First-principles data

crystal  case  theory  remark  log10 of the net rate per site in s⁻¹ at 150 °C, ignoring competing reactions  log10 of the net rate per site in s⁻¹ at 250 °C, ignoring competing reactions  log10 of the net rate per site in s⁻¹ at 350 °C, ignoring competing reactions  log10 of the net rate per site in s⁻¹ at 450 °C, ignoring competing reactions
a-SiO$_2$ (4.1 OH/nm²)  reaction OH* + EtOH → OEt* + H2O (EtOH = ethanol), cell footprint 1.45 nm², gas pressure set to 10 Pa  transition-state theory on HSE06-D3(BJ)//r2SCAN+rVV10  r2SCAN+rVV10 missed its lab check on sticking probabilities; a higher saddle may lie on the way; one patch of a glass that a learned potential made; the saddle covers only part of the step; the slab has a lower form  -6.2  -5.3  -4.6  -4.1
(0001) surface of β-Si$_3$N$_4$ with 6.0 OH and 6.0 NH groups per square nanometre  reaction C3H9OSi* + H* → C3H10OSi at a full inhibitor layer of (dimethylamino)trimethylsilane (bound by SiMe3(NMe2) + H* → SiC3H9* + C2H7N; 2.0 per nm²), surface cell area 1.50 nm²  transition-state theory on rev-vdW-DF2//r2SCAN+rVV10  r2SCAN+rVV10 missed its lab check on layers' densities and losses; no saddle was found; the product isn't quite the equation's; the slab has a lower form  -27.7  -18.7  -12.7  -8.3